Compound; Space group; System; Functional; Remark; Distance between the Al-O neighbours that the load stretches most (at 21% biaxial strain) [Å]; Distance between the Al-O neighbours that the load stretches most (at 22% biaxial strain) [Å]
Al2O3; R-3c; corundum-type structure, in biaxial tension in (0001), equal strains in the plane, free along its normal; r2SCAN meta-GGA; past the first instability in r2SCAN; 2.251; 2.278